* amorphous SiO2 film surface with an areal OH density of 4.1/nm², HfCl4 adsorbed on a full inhibitor layer of (tert-butyl)(dimethylamino)dimethylsilane (bound by SiMe2(tBu)(NMe2) + H* → SiC6H15* + C2H7N; 2.1 per nm²), surface cell area 1.45 nm²: rev-vdW-DF2//r2SCAN+rVV10 (remark: not checked against measurements; one patch of a glass that a learned potential made; the slab has a lower form) molecular adsorption energy (negative if bound) -0.52 eV
* clean TiN(100), Mo(CO)6 adsorbed on a full inhibitor layer of thiophene (bound by thiophene → C4H3S* + ½ H2; 3.9 per nm²), less one molecule per cell,, surface cell area 1.78 nm²: optB88-vdW//r2SCAN+rVV10 (remark: not checked against measurements) molecular adsorption energy (negative if bound) -1.14 eV
* amorphous HfO2 film surface with an areal OH density of 6.7/nm², tris(methylcyclopentadienyl)yttrium adsorbed on a full inhibitor layer of butanethiol (bound by BuSH + OH* → C4H9S* + H2O; 3.3 per nm²), less one molecule per cell,, surface cell area 1.19 nm²: rev-vdW-DF2//r2SCAN+rVV10 (remark: not checked against measurements; one patch of a glass that a learned potential made) molecular adsorption energy (negative if bound) -1.20 eV
* bare W(110) surface, Mo(CO)6 adsorbed on a full inhibitor layer of trimethoxy(phenyl)silane (bound by SiPh(OMe)3 → SiC9H13O3* + ½ H2; 1.3 per nm²), less one molecule per cell,, surface cell area 1.48 nm²: optB88-vdW//r2SCAN+rVV10 (remark: not checked against measurements; the adsorbed molecule has taken so much charge that it has all but reacted) molecular adsorption energy (negative if bound) -4.31 eV
* bare Ru(0001) surface, bis(cyclopentadienyl)dimethylhafnium adsorbed on a full inhibitor layer of acetic acid (bound by AcOH → C2H3O2* + ½ H2; 7.6 per nm²), surface cell area 1.57 nm²: optB88-vdW//r2SCAN+rVV10 (remark: not checked against measurements) molecular adsorption energy (negative if bound) -0.62 eV